Calculated properties

Q: What does WC give for Pb substituting for Ga in Ga4As3Sb (space group I-42m) (1 in 20) (remark: doubtful: it includes the strain energy of another functional's geometry)?
A: The substitutional energy is 1.49 eV.

Q: What does DFT (r2SCAN) give for a Va_Nb^{×} center in Nb3W (space group R-3m) (32-atom cell, Nb-rich)?
A: The energy of formation is 3.07 eV.

Q: What does DFT (r2SCAN) give for the (10-10) surface plane of Sc4RhPd2Ag (space group R-3m) (6.7 Å film)?
A: The surface energy γ is 1.47 J m-2.

Q: What does PET-OMAD-S+D3(BJ) (machine-learned potential) give for Cs2Pt3Te4 (space group Fmmm) (remark: doubtful: it relaxed to a cell whose proportions differ from the given one's by over 8%)?
A: The volume per atom is 29.5 Å³/atom.